{"compound": "Zr2RhNi6", "space_group": "C2/m", "system": "(001) surface, 12.0 Å film", "method": "DFT-r2SCAN", "density of states within about 0.2 eV of the Fermi level [states/eV per atom]": 1.151}
{"compound": "Rb4Hg2O", "space_group": "C2/m", "system": "(010) surface, 6.3 Å film", "method": "r2SCAN+D3(BJ)-ATM", "density of states within about 0.2 eV of the Fermi level [states/eV per atom]": 0.638}
{"compound": "LaIr2B2C", "space_group": "I4/mmm, #139", "method": "DFT-PBEsol", "density of states within about 0.2 eV of the Fermi level [states/eV per atom]": 0.402}
{"compound": "LaPt", "system": "slab cut parallel to the (110) plane, ≈13-Å-thick layer", "method": "DFT-PBEsol", "density of states within about 0.2 eV of the Fermi level [states/eV per atom]": 0.546}
{"compound": "Zr8N2O3 (1 1 0)", "space_group": "C2/m, #12", "system": "16.4 Å thick film", "method": "DFT-r2SCAN", "density of states within about 0.2 eV of the Fermi level [states/eV per atom]": 0.553}
{"compound": "SrRh2Zn", "system": "slab cut parallel to the (11-20) plane, thickness: approx. 11 Å, indexing: ordered cell, substitution: Ru for outermost Rh", "method": "DFT-HSE06", "density of states within about 0.2 eV of the Fermi level [states/eV per atom]": 0.548}
{"compound": "In3Ga2Sn2 (1 1 0)", "space_group": "C2/m, #12", "system": "9.1 Å thick film", "method": "vdW-DF-C09", "density of states within about 0.2 eV of the Fermi level [states/eV per atom]": 0.403}
{"compound": "L12 TaRh3 (1 1 1)", "system": "4.4 Å thick film", "method": "DFT-HSE06", "density of states within about 0.2 eV of the Fermi level [states/eV per atom]": 0.683}
{"compound": "Hf3Ti2C2N3", "space_group": "Imm2", "system": "(010) surface, 4.5 Å film", "method": "HSE12", "remark": "doubtful", "density of states within about 0.2 eV of the Fermi level [states/eV per atom]": 0.174}
{"compound": "Rh2AgSn4", "space_group": "R-3m", "system": "(10-11) surface, 10.9 Å film", "method": "DFT-HSE06", "density of states within about 0.2 eV of the Fermi level [states/eV per atom]": 0.517}
{"compound": "AuInBi (11-20)", "space_group": "P6_3mc, #186", "system": "9.0 Å thick film", "method": "DFT-HSE06", "density of states within about 0.2 eV of the Fermi level [states/eV per atom]": 0.268}
{"compound": "YCu2As2 (11-20)", "space_group": "P-3m1, #164", "system": "8.1 Å thick film", "method": "DFT-PBEsol", "density of states within about 0.2 eV of the Fermi level [states/eV per atom]": 0.482}
{"compound": "Ba3Sr3Ca (0001)", "space_group": "P6_3/m, #176", "system": "3.4 Å thick film", "method": "DFT-r2SCAN", "density of states within about 0.2 eV of the Fermi level [states/eV per atom]": 2.204}
{"compound": "Sc6SeS5", "space_group": "C2/m", "system": "(010) surface, 16.5 Å film", "method": "DFT-r2SCAN", "density of states within about 0.2 eV of the Fermi level [states/eV per atom]": 0.389}
{"compound": "Mg5VRh6 (0 1 0)", "space_group": "Cmmm, #65", "system": "19.4 Å thick film", "method": "DFT-r2SCAN", "density of states within about 0.2 eV of the Fermi level [states/eV per atom]": 0.428}
{"compound": "PrCo2Si2", "space_group": "I4/mmm, #139", "method": "PBEsol+SOC", "density of states within about 0.2 eV of the Fermi level [states/eV per atom]": 1.811, "largest spin moment on one atom [μB]": 1.709, "largest orbital moment on one atom, in size [μB]": 1.258}
{"compound": "Ta8Co (1 1 0)", "space_group": "I4/mmm, #139", "system": "20.3 Å thick film", "method": "r2SCAN+rVV10", "density of states within about 0.2 eV of the Fermi level [states/eV per atom]": 0.909}
{"compound": "PtGaGe", "space_group": "F-43m, #216", "method": "v2-sregTM", "density of states within about 0.2 eV of the Fermi level [states/eV per atom]": 0.329, "mean Fermi velocity [10⁵ m/s]": 9.299}
{"compound": "BaPdAs", "system": "(11-20) film, about 9 Å thick, with Ni for the outermost Pd", "method": "DFT-HSE06", "density of states within about 0.2 eV of the Fermi level [states/eV per atom]": 0.602}
{"compound": "HfZr3N2", "space_group": "Amm2", "method": "r2SCAN+SOC", "density of states within about 0.2 eV of the Fermi level [states/eV per atom]": 0.426}
{"compound": "GeSi3C (11-20)", "space_group": "R-3m, #166", "system": "5.4 Å thick film", "method": "DFT-PBEsol", "density of states within about 0.2 eV of the Fermi level [states/eV per atom]": 0.301}
{"compound": "Ta2Ni3Al (10-10)", "space_group": "P6_3/mmc, #194", "system": "12.6 Å thick film", "method": "DFT-PBEsol", "density of states within about 0.2 eV of the Fermi level [states/eV per atom]": 1.338}
{"compound": "Rh4Ni (0 0 1)", "space_group": "Immm, #71", "system": "19.7 Å thick film", "method": "DFT-r2SCAN", "density of states within about 0.2 eV of the Fermi level [states/eV per atom]": 1.700}
{"compound": "Pt2AgTe3 (0001)", "space_group": "P-3m1, #164", "system": "15.5 Å thick film", "method": "DFT-PBEsol", "density of states within about 0.2 eV of the Fermi level [states/eV per atom]": 0.217}